compound, symmetry, theory, "electrons per atom (filled shells, Pb 6s)", "band centre from the valence band top (filled shells, Pb 6s) [eV]", "electrons per atom (filled shells, Pb 6p)", "band centre from the valence band top (filled shells, Pb 6p) [eV]", "electrons per atom (filled shells, Hg 5d)", "band centre from the valence band top (filled shells, Hg 5d) [eV]"
Pb₄HgF₁₀, R3̄m, DFT (r2SCAN), 1.9, -4.29, 0.7, -3.26, 9.9, -4.06